{"formula": "AlB2-type MgB2", "sg": "No. 191", "xc": "SCAN", "density of states within about 0.4 eV of the Fermi level [states/eV per atom]": 0.214}
{"formula": "tetragonal Ba2CuO4 (barium copper oxide)", "sg": "No. 139", "case": "neutral H(i), supercell of 35 atoms", "xc": "optPBE-vdW", "remark": "doubtful: the average over energy may be far from the value at the Fermi level itself, and can even change the other way", "density of states within about 0.4 eV of the Fermi level [states/eV per atom]": 0.504}
{"formula": "FeCoSb4", "sg": "P2/m", "case": "neutral Co-on-Fe antisite, 24-atom cell", "xc": "r²SCAN", "density of states within about 0.4 eV of the Fermi level [states/eV per atom]": 0.301, "spin polarisation near the Fermi level [%]": -21.78, "net spin moment of the cell [μB]": 2.889, "largest spin moment on one atom [μB]": 1.070}
{"formula": "Ca2PtPd3Si4", "sg": "P-4m2", "case": "neutral Pt-on-Si antisite (site 1 of 3), 40-atom cell", "xc": "r²SCAN", "density of states within about 0.4 eV of the Fermi level [states/eV per atom]": 0.444}